Simulation summary

At the r²SCAN+rVV10 and r²SCAN level, YInSe3 (R3m) shows a maximum e33 over all directions of 0.80 C m⁻², a largest longitudinal piezoelectric charge coefficient of 17.8 pC/N, a max. piezo charge constant d (shear mode) of 17.0 pC/N, a hydrostatic d coefficient magnitude of 13.8 pC/N, a maximum longitudinal g coefficient of 201 mV m/N and a highest electromechanical coupling constant K² (thickness mode) of 14.8 %.